DFT results

[PET-MAD-S 1.6 (machine-learned potential)] orthorhombic Mg2Y4GeSb3 (Amm2): mean atomic volume = 26.0 A^3/atom
[PET-OMat-S (machine-learned potential)] orthorhombic InGa3Sb4 (Amm2), neutral missing antimony atom (v_{Sb}) (next to 4 Ga), 32-atom simulation cell, with respect to the elemental phases: E_form = 2.61 eV